Simulation summary

the reaction SiHF3* → SiHF2* + F* on Ni/Si-terminated NiSi(010) (axes b < a < c) by harmonic transition-state theory on RPBE//rev-vdW-DF2 (remark: the saddle has no imaginary mode on a rigid slab; the reactant is unbound in this method, so this means little) -> log₁₀ of the forward rate constant k_f (s⁻¹) at 200 °C 8.6, log₁₀ of the forward rate constant k_f (s⁻¹) at 300 °C 9.2, log₁₀ of the forward rate constant k_f (s⁻¹) at 400 °C 9.6
surface reaction Ta(NH3)Cl2(a) → Ta(NH2)Cl2(a) + H(a) on the N termination of ε-TaN(10-11) by harmonic transition-state theory on rev-vdW-DF2 (remark: this method missed its lab check on barriers) -> log₁₀ of the forward rate constant k_f (s⁻¹) at 200 °C 6.5, log₁₀ of the forward rate constant k_f (s⁻¹) at 300 °C 7.5, log₁₀ of the forward rate constant k_f (s⁻¹) at 400 °C 8.2, log10 of the reverse rate constant in s⁻¹ at 300 °C, per site at unit coverages -4.8
the reaction Ti(N(CH3)2)2(NH2)(Cp)* → Ti(N(CH3)2)2(Cp)* + NH2* on N/Ti-terminated TiN(100) by harmonic transition-state theory on r2SCAN+rVV10//rev-vdW-DF2 (remark: the same calculation in rev-vdW-DF2 missed its lab check on barriers) -> log₁₀ of the forward rate constant k_f (s⁻¹) at 200 °C 3.2, log₁₀ of the forward rate constant k_f (s⁻¹) at 300 °C 4.8, log₁₀ of the forward rate constant k_f (s⁻¹) at 400 °C 6.0, log10 of the reverse rate constant in s⁻¹ at 300 °C, per site at unit coverages 4.4
SiFN(CH3)2* → N(CH3)2* + SiF* on Si-terminated IrSi(011) (lattice parameters b < a < c) by harmonic transition-state theory on RPBE//rev-vdW-DF2 -> log₁₀ of the forward rate constant k_f (s⁻¹) at 200 °C 7.1, log₁₀ of the forward rate constant k_f (s⁻¹) at 300 °C 8.3, log₁₀ of the forward rate constant k_f (s⁻¹) at 400 °C 9.1, log10 of the reverse rate constant in s⁻¹ at 300 °C, per site at unit coverages 9.6
reaction Ru(Me-amd)* → Ru* + Me-amd* on Ru(10-15), Me-amd: N,N'-dimethylacetamidinate by harmonic transition-state theory on optB88-vdW//rev-vdW-DF2 (remark: the same calculation in rev-vdW-DF2 missed its lab check on barriers; no saddle was found on the path) -> log₁₀ of the forward rate constant k_f (s⁻¹) at 200 °C 11.4, log₁₀ of the forward rate constant k_f (s⁻¹) at 300 °C 11.8, log₁₀ of the forward rate constant k_f (s⁻¹) at 400 °C 12.2, log10 of the reverse rate constant in s⁻¹ at 300 °C, per site at unit coverages 10.0
surface reaction Si2H6(ads) → 2 SiH3(ads) on Ru/Si-terminated RuSi(110) (CsCl structure) by harmonic transition-state theory on r2SCAN+rVV10//rev-vdW-DF2 (remark: the same calculation in rev-vdW-DF2 missed its lab check on barriers; an adsorbate has partly split; it probably has a faster way to split) -> log₁₀ of the forward rate constant k_f (s⁻¹) at 200 °C 2.2, log₁₀ of the forward rate constant k_f (s⁻¹) at 300 °C 4.2, log₁₀ of the forward rate constant k_f (s⁻¹) at 400 °C 5.7
the reaction CHNH2* → CNH2* + H* on Si-terminated NiSi2(111) by harmonic transition-state theory on optB88-vdW//rev-vdW-DF2 (remark: the same calculation in rev-vdW-DF2 missed its lab check on barriers) -> log₁₀ of the forward rate constant k_f (s⁻¹) at 200 °C -1.8, log₁₀ of the forward rate constant k_f (s⁻¹) at 300 °C 0.8, log₁₀ of the forward rate constant k_f (s⁻¹) at 400 °C 2.6, log10 of the reverse rate constant in s⁻¹ at 300 °C, per site at unit coverages 6.0
OBO(a) → BO(a) + O(a) on the Rh(211) facet by harmonic transition-state theory on RPBE//rev-vdW-DF2 (remark: the barrier may be too low, as DFT didn't follow the whole path) -> log₁₀ of the forward rate constant k_f (s⁻¹) at 200 °C -3.6, log₁₀ of the forward rate constant k_f (s⁻¹) at 300 °C -0.8, log₁₀ of the forward rate constant k_f (s⁻¹) at 400 °C 1.3, log10 of the reverse rate constant in s⁻¹ at 300 °C, per site at unit coverages 0.7
CH2CC(a) → CHCC(a) + H(a) on the Co(0001) facet by harmonic transition-state theory on rev-vdW-DF2 (remark: this method missed its lab check on barriers) -> log₁₀ of the forward rate constant k_f (s⁻¹) at 200 °C 5.2, log₁₀ of the forward rate constant k_f (s⁻¹) at 300 °C 6.5, log₁₀ of the forward rate constant k_f (s⁻¹) at 400 °C 7.5, log10 of the reverse rate constant in s⁻¹ at 300 °C, per site at unit coverages 6.7
surface reaction Al(CH3CH(CH2)CH3)2I(ads) → Al(CH3CH(CH2)CH3)2(ads) + I(ads) on θ-CuAl2(001) with Al termination by harmonic transition-state theory on RPBE//rev-vdW-DF2 -> log₁₀ of the forward rate constant k_f (s⁻¹) at 200 °C 12.1, log₁₀ of the forward rate constant k_f (s⁻¹) at 300 °C 12.2, log₁₀ of the forward rate constant k_f (s⁻¹) at 400 °C 12.3, log10 of the reverse rate constant in s⁻¹ at 300 °C, per site at unit coverages 11.6, log10 of the reactive sticking coefficient at 300 °C -4.5
dissociation of adsorbed CHNH into adsorbed CNH and adsorbed H on the Si-terminated (021) surface of C49-TiSi2 (indexed with a < c < b) by harmonic transition-state theory on rev-vdW-DF2 (remark: this method missed its lab check on barriers) -> log₁₀ of the forward rate constant k_f (s⁻¹) at 200 °C 7.4, log₁₀ of the forward rate constant k_f (s⁻¹) at 300 °C 8.4, log₁₀ of the forward rate constant k_f (s⁻¹) at 400 °C 9.0, log10 of the reverse rate constant in s⁻¹ at 300 °C, per site at unit coverages 9.5
the reaction SiClCH3* → SiCH3* + Cl* on Si-terminated ZrSi2(021) (axes c < a < b) by harmonic transition-state theory on RPBE//rev-vdW-DF2 -> log₁₀ of the forward rate constant k_f (s⁻¹) at 200 °C 7.6, log₁₀ of the forward rate constant k_f (s⁻¹) at 300 °C 8.5, log₁₀ of the forward rate constant k_f (s⁻¹) at 400 °C 9.1, log10 of the reverse rate constant in s⁻¹ at 300 °C, per site at unit coverages 2.6
the reaction W(C6H6)2* → W(cyclo[CCHCHCHCHCH])(C6H6)* + H* on Si-terminated tetragonal WSi2(112) by harmonic transition-state theory on RPBE//rev-vdW-DF2 (remark: the barrier may be too low, as DFT didn't follow the whole path; the barrier may be far too high, as the path may not begin at the reactant's lowest pose; no saddle, as the path falls straight to the products) -> log₁₀ of the forward rate constant k_f (s⁻¹) at 200 °C 11.0, log₁₀ of the forward rate constant k_f (s⁻¹) at 300 °C 11.3, log₁₀ of the forward rate constant k_f (s⁻¹) at 400 °C 11.6, log10 of the reverse rate constant in s⁻¹ at 300 °C, per site at unit coverages -7.9, log10 of the reactive sticking coefficient at 300 °C -7.4
scission of NiI2* into NiI* and I* on the (100) face of the δ phase of Ni2Si terminated by Ni (axes b < a < c) by harmonic transition-state theory on r2SCAN+rVV10//rev-vdW-DF2 (remark: the same calculation in rev-vdW-DF2 missed its lab check on barriers; no saddle, as the path falls straight to the products) -> log₁₀ of the forward rate constant k_f (s⁻¹) at 200 °C 13.0, log₁₀ of the forward rate constant k_f (s⁻¹) at 300 °C 13.1, log₁₀ of the forward rate constant k_f (s⁻¹) at 400 °C 13.1, log10 of the reverse rate constant in s⁻¹ at 300 °C, per site at unit coverages 10.1
cyclo[CH(SiI3)CHCHCHCH]* → cyclo[CH(SiI2)CHCHCHCH]* + I* on the Si-terminated (10-12) surface of TaSi2 by harmonic transition-state theory on RPBE//rev-vdW-DF2 (remark: the reactant is unbound in this method, so this means little) -> log₁₀ of the forward rate constant k_f (s⁻¹) at 200 °C -0.5, log₁₀ of the forward rate constant k_f (s⁻¹) at 300 °C 1.8, log₁₀ of the forward rate constant k_f (s⁻¹) at 400 °C 3.5
the reaction AlCl2F* → AlClF* + Cl* on Al/Rh-terminated RhAl(110) by harmonic transition-state theory on rev-vdW-DF2 (remark: this method missed its lab check on barriers; the saddle has no imaginary mode on a rigid slab) -> log₁₀ of the forward rate constant k_f (s⁻¹) at 200 °C 11.9, log₁₀ of the forward rate constant k_f (s⁻¹) at 300 °C 12.1, log₁₀ of the forward rate constant k_f (s⁻¹) at 400 °C 12.3, log10 of the reverse rate constant in s⁻¹ at 300 °C, per site at unit coverages 10.7, log10 of the reactive sticking coefficient at 300 °C 0.0
the reaction Cu(cod)* + O* → Cu* + cyclo[CH(O)CH2CH2CHCHCH2CH2CH]* on Cu(111), cod: 1,5-cyclooctadiene by harmonic transition-state theory on RPBE//rev-vdW-DF2 (remark: the saddle is only one stage's, and another may be higher; the barrier may be too low, as DFT didn't follow the whole path; DFT didn't follow the whole path) -> log10 of the forward reaction rate per site in s⁻¹ at unit coverages and 200 °C -5.5, log10 of the forward reaction rate per site in s⁻¹ at unit coverages and 300 °C -2.5, log10 of the forward reaction rate per site in s⁻¹ at unit coverages and 400 °C -0.4, log10 of the reverse rate constant in s⁻¹ at 300 °C, per site at unit coverages 6.4
the reaction SiH3Cl* → SiH3* + Cl* on Si-terminated hexagonal MoSi2(10-11) by harmonic transition-state theory on optB88-vdW//rev-vdW-DF2 (remark: the same calculation in rev-vdW-DF2 missed its lab check on barriers; the saddle is mainly another motion than the bond's breaking; further bonds break past the saddle) -> log₁₀ of the forward rate constant k_f (s⁻¹) at 200 °C 9.3, log₁₀ of the forward rate constant k_f (s⁻¹) at 300 °C 9.7, log₁₀ of the forward rate constant k_f (s⁻¹) at 400 °C 10.0, log10 of the reverse rate constant in s⁻¹ at 300 °C, per site at unit coverages 3.4, log10 of the reactive sticking coefficient at 300 °C -1.9
the reaction Mo(CH2CHCH2)(CO)2* → Mo(CH2CHCH2)(CO)* + CO* on Mo(321) by harmonic transition-state theory on r2SCAN+rVV10//rev-vdW-DF2 (remark: the same calculation in rev-vdW-DF2 missed its lab check on barriers; the saddle has no imaginary mode on a rigid slab) -> log₁₀ of the forward rate constant k_f (s⁻¹) at 200 °C 7.2, log₁₀ of the forward rate constant k_f (s⁻¹) at 300 °C 8.2, log₁₀ of the forward rate constant k_f (s⁻¹) at 400 °C 8.8, log10 of the reverse rate constant in s⁻¹ at 300 °C, per site at unit coverages 7.3
the reaction CHCHCHCC* → CHCHCH* + C2* on Si-terminated CoSi2(111) precovered with 16.1 Si per nm², 1.12 nm² cell by harmonic transition-state theory on optB88-vdW//rev-vdW-DF2 (remark: the same calculation in rev-vdW-DF2 missed its lab check on clean surfaces' barriers; the surface itself rearranges) -> log₁₀ of the forward rate constant k_f (s⁻¹) at 200 °C -2.8, log₁₀ of the forward rate constant k_f (s⁻¹) at 300 °C 0.0, log₁₀ of the forward rate constant k_f (s⁻¹) at 400 °C 2.0
IrAl(110), Al/Ir-terminated: cyclo[C(CCH)CCHCHCH]* → cyclo[C(CC)CCHCHCH]* + H* by harmonic transition-state theory on RPBE//rev-vdW-DF2 -> log₁₀ of the forward rate constant k_f (s⁻¹) at 200 °C -1.6, log₁₀ of the forward rate constant k_f (s⁻¹) at 300 °C 1.0, log₁₀ of the forward rate constant k_f (s⁻¹) at 400 °C 2.9, log10 of the reverse rate constant in s⁻¹ at 300 °C, per site at unit coverages 3.9
Ti(CH3CH(CH2)CH3)Cl3* → Ti(CH3C(CH2)CH3)Cl3* + H* on the Al-terminated Al3Ti(110) surface by harmonic transition-state theory on optB88-vdW//rev-vdW-DF2 (remark: the same calculation in rev-vdW-DF2 missed its lab check on barriers; further bonds break past the saddle) -> log₁₀ of the forward rate constant k_f (s⁻¹) at 200 °C 6.3, log₁₀ of the forward rate constant k_f (s⁻¹) at 300 °C 7.5, log₁₀ of the forward rate constant k_f (s⁻¹) at 400 °C 8.3, log10 of the reverse rate constant in s⁻¹ at 300 °C, per site at unit coverages 10.7
NiAl(110), Al/Ni-terminated: cyclo[C(CHCH3)CHCHCHCH]* → cyclo[C(CCH3)CHCHCHCH]* + H* by harmonic transition-state theory on RPBE//rev-vdW-DF2 (remark: the reactant is unbound in this method, so this means little) -> log₁₀ of the forward rate constant k_f (s⁻¹) at 200 °C 2.3, log₁₀ of the forward rate constant k_f (s⁻¹) at 300 °C 4.2, log₁₀ of the forward rate constant k_f (s⁻¹) at 400 °C 5.6
decomposition of the BO adsorbate to B and O adatoms on mixed Co/Si-terminated CoSi(100) by harmonic transition-state theory on RPBE//rev-vdW-DF2 -> log₁₀ of the forward rate constant k_f (s⁻¹) at 200 °C -4.7, log₁₀ of the forward rate constant k_f (s⁻¹) at 300 °C -1.6, log₁₀ of the forward rate constant k_f (s⁻¹) at 400 °C 0.5, log10 of the reverse rate constant in s⁻¹ at 300 °C, per site at unit coverages 12.3
surface reaction cyclo[CH(O)CH2CH2CHCHCH2CH2CH](ads) → cod(ads) + O(ads) on Ir(211), cod: 1,5-cyclooctadiene by harmonic transition-state theory on r2SCAN+rVV10//rev-vdW-DF2 (remark: the same calculation in rev-vdW-DF2 missed its lab check on barriers) -> log₁₀ of the forward rate constant k_f (s⁻¹) at 200 °C 3.4, log₁₀ of the forward rate constant k_f (s⁻¹) at 300 °C 5.2, log₁₀ of the forward rate constant k_f (s⁻¹) at 400 °C 6.5, log10 of the reverse rate constant in s⁻¹ at 300 °C, per site at unit coverages -4.8
the reaction AlFI3* → AlI3* + F* on Al-terminated γ-TiAl(110) by harmonic transition-state theory on optB88-vdW//rev-vdW-DF2 (remark: the same calculation in rev-vdW-DF2 missed its lab check on barriers; the path may rise further; only an estimate, as no saddle converged; a reactant or product has no intact minimum; further bonds break past the saddle) -> log₁₀ of the forward rate constant k_f (s⁻¹) at 200 °C 3.0, log₁₀ of the forward rate constant k_f (s⁻¹) at 300 °C 4.7, log₁₀ of the forward rate constant k_f (s⁻¹) at 400 °C 5.9
the reaction Ni(EtCp)* + O* → Ni(cyclo[C(CHCH3)CHCHCHCH])* + OH* on Ni(111) by harmonic transition-state theory on optB88-vdW//rev-vdW-DF2 (remark: the same calculation in rev-vdW-DF2 missed its lab check on barriers; the barrier may be too low, as DFT didn't follow the whole path) -> log10 of the forward reaction rate per site in s⁻¹ at unit coverages and 200 °C 5.0, log10 of the forward reaction rate per site in s⁻¹ at unit coverages and 300 °C 6.4, log10 of the forward reaction rate per site in s⁻¹ at unit coverages and 400 °C 7.4, log10 of the reverse rate constant in s⁻¹ at 300 °C, per site at unit coverages 8.5
SiH3Cl(a) → SiH2Cl(a) + H(a) on the W(110) facet by harmonic transition-state theory on rev-vdW-DF2 (remark: this method missed its lab check on barriers; it probably has a faster way to split) -> log₁₀ of the forward rate constant k_f (s⁻¹) at 200 °C 12.9, log₁₀ of the forward rate constant k_f (s⁻¹) at 300 °C 12.9, log₁₀ of the forward rate constant k_f (s⁻¹) at 400 °C 12.9, log10 of the reverse rate constant in s⁻¹ at 300 °C, per site at unit coverages 9.4, log10 of the reactive sticking coefficient at 300 °C 0.0
decomposition of the OH adsorbate to H and O adatoms on mixed Al/Co-terminated CoAl(110) by harmonic transition-state theory on r2SCAN+rVV10//rev-vdW-DF2 (remark: the same calculation in rev-vdW-DF2 missed its lab check on barriers; the slab's lower magnetic state isn't used) -> log₁₀ of the forward rate constant k_f (s⁻¹) at 200 °C 4.2, log₁₀ of the forward rate constant k_f (s⁻¹) at 300 °C 5.8, log₁₀ of the forward rate constant k_f (s⁻¹) at 400 °C 6.9, log10 of the reverse rate constant in s⁻¹ at 300 °C, per site at unit coverages -0.5
CH2NH2(ads) → CH2NH(ads) + H(ads) on Si-terminated NbSi2(10-12) by harmonic transition-state theory on optB88-vdW//rev-vdW-DF2 (remark: the same calculation in rev-vdW-DF2 missed its lab check on barriers) -> log₁₀ of the forward rate constant k_f (s⁻¹) at 200 °C 1.7, log₁₀ of the forward rate constant k_f (s⁻¹) at 300 °C 3.7, log₁₀ of the forward rate constant k_f (s⁻¹) at 400 °C 5.1, log10 of the reverse rate constant in s⁻¹ at 300 °C, per site at unit coverages 2.2